formula; symmetry; theory; elastic Debye temperature [K]
MgCd3Te4; P-4m2; DFT-PBEsol; 164.2
HgMgS2; R3m; DFT-PBEsol; 211.4
SrRuTeO6; P312; DFT-r2SCAN; 402.8
Ba4Hf3TiO11; P4mm; DFT-PBEsol; 452.7